Simulation summary

Zn_Al near the a-Al2O3/a-InGa3Zn2O8 interface, a-Al2O3 side, 0.7 Å from interface 1, site with 6 O nearest neighbors; HISS (remark: one site in one model; shallow levels aren't counted); energetically favored charge state with the Fermi level at the top of the valence band of amorphous InGa3Zn2O8: 1 e; stable defect charge for the Fermi level at the bottom of the conduction band of amorphous InGa3Zn2O8: -1 e